Simulation summary

MgZnS2 (magnesium zinc sulfide) (Pna2_1, orthorhombic) by r2SCAN -> density 3.02 g/cm³, energy above competing phases 23 meV/atom, cohesive energy 3.58 eV/atom
Ba6Ga2O8(O2) (I4/m, tetragonal) by r2SCAN -> magnetic moment 0.00 μB per atom
HCl(221) (Cmc2_1, orthorhombic) by r2SCAN+rVV10 -> surface energy 0.14 J/m²
CdZnTeS (R3m) by r2SCAN+rVV10 -> lattice thermal conductivity along a at 300 K by the Boltzmann equation in r2SCAN 11.26 W/(m K), lattice thermal conductivity along b at 300 K by the Boltzmann equation in r2SCAN 11.26 W/(m K), lattice thermal conductivity along c at 300 K by the Boltzmann equation in r2SCAN 8.01 W/(m K), free path beyond which half of the heat is carried at 300 K by the Boltzmann equation in r2SCAN 122.6 nm, mean lattice thermal conductivity with one isotope of each element at 300 K by the Boltzmann equation in r2SCAN 10.57 W/(m K), share of the heat-carrying phonons' scattering that is by four-phonon collisions at 300 K by the Boltzmann equation in r2SCAN 24.7 %
Ni3Sn-type Ti3In(0001) by PBEsol -> work function 4.33 eV
CuAl5Se8 (copper aluminum selenide) (F-43m, cubic) by r2SCAN -> bulk modulus 77 GPa
Mg3Ir2In2 intermetallic (R-3m, rhombohedral), (11-20)-oriented surface by r2SCAN -> work function 4.25 eV
Y4ZrRh5 intermetallic (P4/mmm, tetragonal) by r2SCAN -> product of λ and the phonons' mean square energy in r2SCAN, with any correction for spin-orbit coupling 41 meV², logarithmic mean energy of the phonons that couple 11.2 meV
HfZrN2 (hafnium zirconium nitride) (P4/mmm, tetragonal) by isotropic Eliashberg theory in r2SCAN -> superconducting temperature by isotropic Eliashberg theory in r2SCAN 13.4 K
BaLa3Te4 (Cmmm) by r2SCAN+rVV10 -> width of the hyperbolic range of photon energy 0.00 eV, chroma C* 24, lightness L* 40, redness a* 21, yellowness b* -12, least plasma energy over polarisations 3.71 eV
Pb2La4Cl3 (lead lanthanum chloride) (P-3m1, trigonal) by rev-vdW-DF2 -> formation energy -1.45 eV per atom
Cd2Sn2Sb3P (C2, monoclinic) by HSEsol -> formation energy -0.07 eV per atom
AgNi2TeO6 (P1) by r2SCAN+U -> bulk modulus 154 GPa
Mg2In2S5 (magnesium indium sulfide) (P-3m1, trigonal) by r2SCAN -> volume 22.8 Å³ per atom
Ti2ZnGe3 (Amm2) by r2SCAN -> bulk modulus 119 GPa
Ca3NbO6 (calcium niobium oxide) (Cmc2_1, orthorhombic) by r2SCAN -> largest longitudinal piezoelectric strain coefficient 2.6 pC/N, largest longitudinal piezoelectric stress coefficient 0.17 C/m², largest transverse coefficient e31,f of a clamped film 0.26 C/m², hydrostatic piezoelectric coefficient 0.9 pC/N, least principal strain coefficient in a field along the polar axis -0.8 pC/N, largest piezoelectric shear coefficient 6.1 pC/N
CuBC4N4 (P-43m, cubic) by r2SCAN with spin-orbit coupling -> spin splitting at the valence edge in r2SCAN 0.000 meV, linear coefficient of the valence edge's spin splitting in r2SCAN 0.03 eV Å, share of Rashba's pattern in the valence edge's spins in r2SCAN 0.00 %, spin splitting at the conduction edge in r2SCAN 0.000 meV, valley splitting of the valence edge in r2SCAN 0.000 meV
KOsSi (P4/nmm) by r2SCAN -> spin polarisation of the current, negative for the minority spin 0.00 %, lowest plasma frequency of any direction 0.71 eV, highest plasma frequency of any direction 3.76 eV, resistivity times mean free path 22.2 10⁻¹⁶ Ω m², resistivity times mean free path, along the best axis 15.1 10⁻¹⁶ Ω m², resistivity times mean free path, along the worst axis 329.0 10⁻¹⁶ Ω m²
Ca3WO6 (calcium tungsten oxide) (R-3, rhombohedral) by HSE06, of the electrons alone, at long wavelengths -> refractive index 1.868, birefringence 0.034
Sr3Al2O6 (C2/c), temperature: 900, bands: hse06, carriers: electrons, doping: 19 by perturbation theory (r2SCAN) -> electronic permittivity, as AMSET was given it 3.2
Na2UTeO7 (Ama2, orthorhombic), temperature: 900, carriers: electrons, doping: 19 by r2SCAN -> mobility of electrons at 900 K by AMSET along the second-best axis 0.0 cm²/(V s), share of polar phonons in the pure crystal's scattering of electrons at 900 K 75 %, rate at which polar phonons scatter electrons in the pure crystal at 900 K 1054.5 per ps, mobility with 10¹⁹ electrons per cm³ at 900 K by AMSET 0.0 cm²/(V s), conductivity with 10¹⁹ electrons per cm³ at 900 K by AMSET 0.00 S/cm, peak power factor with electrons at 900 K by AMSET along the best axis 0.0 μW/(cm K²)
In2Sb2C4N2H16Se7 (C2/c, monoclinic) by r2SCAN+rVV10 -> density 3.62 g/cm³, energy above competing phases 27 meV/atom, cohesive energy 3.57 eV/atom
TiSbO4 (P-1, triclinic), temperature: 300 by PBEsol -> lattice thermal conductivity in its best direction at 300 K by the Boltzmann equation in PBEsol 3.76 W/(m K), mean lattice thermal conductivity with one isotope of each element at 300 K by the Boltzmann equation in PBEsol 3.12 W/(m K), share of the heat-carrying phonons' scattering that is by four-phonon collisions at 300 K by the Boltzmann equation in PBEsol 9.6 %, free path beyond which half of the heat is carried at 300 K by the Boltzmann equation in PBEsol 26.4 nm, lattice thermal conductivity along a at 300 K by the Boltzmann equation in PBEsol 3.75 W/(m K), lattice thermal conductivity along b at 300 K by the Boltzmann equation in PBEsol 2.65 W/(m K)
RbLiBeTe2 (rubidium lithium beryllium telluride) (I-4m2, tetragonal) by r2SCAN+rVV10 -> formation energy -0.91 eV per atom
AcMg2Cu (Cmcm), (041) surface by r2SCAN -> surface energy 0.90 J/m²
Cu6Mn9O20 (copper manganese oxide) (C2/m, monoclinic) by r2SCAN+U -> calculated band gap 0.00 eV
WMo3 intermetallic (Pm-3n, cubic) by r2SCAN -> share of the positive part of the expansion at 300 K that modes with a negative Grüneisen parameter cancel, by r2SCAN 0.00 %, mean linear thermal expansion at 300 K in the full quasi-harmonic approximation by r2SCAN 4.9 10⁻⁶/K, thermal pressure coefficient with every mode excited by r2SCAN 4.18 MPa/K
Dy2Pd2In intermetallic (P4/mbm, tetragonal), (100)-oriented surface by r2SCAN -> work function 3.91 eV
CaPt3B (calcium platinum boride) (P4mm, tetragonal) by r2SCAN -> magnetic moment 0.00 μB per atom
YCrO4F (C2/m, monoclinic) by r2SCAN+U -> shear modulus 28 GPa, Young's modulus 75 GPa
ZnAlBS4 (I-4, tetragonal) by HSE06 -> calculated band gap 4.06 eV
HfNb3C4 (C2/m) by PBEsol -> resistivity at 300 K of a square wire 8 nm wide 32.2 μΩ cm